Simulation summary

Crystal, Symmetry, Case, Functional, Remark, Isotropic hyperfine coupling constant of ¹⁷⁷Hf [MHz], Dipolar ¹⁷⁷Hf hyperfine coupling constant T (A∥ = a_iso + 2T) [MHz]
HfO2, Pca21, "La on Hf's site next to a vacancy of O, charge 0, spin 1/2, on the O site with 3 Hf at a mean 2.10 Å, about C1 symmetry, nucleus: Hf with 7 O at 2.02 to 2.26 Å, 3.5 Å from the atom with the most spin", r²SCAN on HSE06 geometries, "hardly checked against measurements for such a metal; the electron may be partly the host's own; the orbital term is left out, and may be large; the isotropic part lacks core polarization", 22.3, 0.75